DFT results

* a-InGaZnO$_4$ (low density, 5.24 g/cc), O atom (bonded to 1 In, 2 Ga and 1 Zn; to 2 Ga and 1 Zn without the defect; 2.51 Å from the defect) at interstitial H (charge -1; as H on metal; nearest metals Ga at 1.6 Å, Zn at 2.4 Å, Zn at 2.4 Å, Zn at 2.8 Å and In at 3.0 Å): DFT (r2SCAN) (remark: not checked against measurements; a learned potential made the glass; usually not the lowest form at this charge; without the cell's charged background, about 0.2 eV higher per unit of positive charge; with the core hole its sign may differ) O 1s XPS binding energy shift (initial-state approximation) referenced to the mean of all O sites in the defect-free film -0.27 eV, initial-state O 1s core-level shift (CLS) from the same atom's binding energy in the pristine structure -0.32 eV